Calculated properties

1. short-circuited W(110)/ZrO2(001)/W(110) capacitor with a polar Pca2_1 film, 8 cation planes thick, bcc W strained to fit the film, abrupt single-domain model, polarization counted from cubic fluorite, with 1 O removed for each outermost cation at its top interface, polarized toward the top interface: LDA on r2SCAN+rVV10 geometries (remark: not checked against measurements; includes any change in the interface's reconstruction) uncorrected oxygen removal energy at the stoichiometric interface with respect to O2 at 0 K 4.94 eV per O removed
2. metal-ferroelectric-metal stack of (111)-oriented Pca2_1 Hf0.5Zr0.5O2 and Rh(111) electrodes at zero bias, 6 cation planes thick, ordered alloy, fcc Rh strained to fit the film, abrupt single-domain model, polarization counted from cubic fluorite, with 1 O removed for each outermost cation at its top interface, polarized toward the top interface: LDA on r2SCAN+rVV10 geometries (remark: not checked against measurements; includes any change in the interface's reconstruction) uncorrected oxygen removal energy at the stoichiometric interface with respect to O2 at 0 K 4.08 eV per O removed
3. short-circuited TaN(111)/Hf0.5Zr0.5O2(001)/TaN(111) capacitor with a polar Pca2_1 film and Ta-terminated electrodes, 8 cation planes thick, ordered alloy, rock-salt TaN strained to fit the film, abrupt single-domain model, polarization counted from cubic fluorite, with 1 O removed for each outermost cation at its top interface, polarized away from the top interface: RPBE on r2SCAN+rVV10 geometries (remark: not checked against measurements; an electrode reconstructed in the reference capacitor; includes any change in the interface's reconstruction) uncorrected oxygen removal energy at the stoichiometric interface with respect to O2 at 0 K 4.29 eV per O removed
4. short-circuited IrO2(100)/Hf0.5Zr0.5O2(001)/IrO2(100) capacitor with a polar Pca2_1 film and O-terminated electrodes, 8 cation planes thick, ordered alloy, rutile IrO2 strained to fit the film, abrupt single-domain model, polarization counted from cubic fluorite, with 1/2 O removed for each outermost cation at its top interface, polarized toward the top interface: PBEsol on r2SCAN+rVV10 geometries (remark: not checked against measurements; an electrode reconstructed; the film became distorted at an interface; the reference film became distorted at an interface; includes any change in the interface's reconstruction) uncorrected oxygen removal energy at the stoichiometric interface with respect to O2 at 0 K 2.92 eV per O removed
5. a shorted capacitor of polar (Pca21) HfO2 (111) between Ru(0001) electrodes, 6 cation planes thick, hcp Ru strained to fit the film, abrupt single-domain model, polarization counted from cubic fluorite, with 1 O removed for each outermost cation at its top interface, polarized away from the top interface: r2SCAN+rVV10 (remark: not checked against measurements; includes any change in the interface's reconstruction) uncorrected oxygen removal energy at the stoichiometric interface with respect to O2 at 0 K 4.26 eV per O removed
6. short-circuited Ru(0001)/ZrO2(111)/Ru(0001) capacitor with a polar Pca2_1 film, 6 cation planes thick, hcp Ru strained to fit the film, abrupt single-domain model, polarization counted from cubic fluorite, with 1/2 O removed for each outermost cation at its top interface, polarized away from the top interface: LDA on r2SCAN+rVV10 geometries (remark: not checked against measurements; includes any change in the interface's reconstruction) uncorrected oxygen removal energy at the stoichiometric interface with respect to O2 at 0 K 4.05 eV per O removed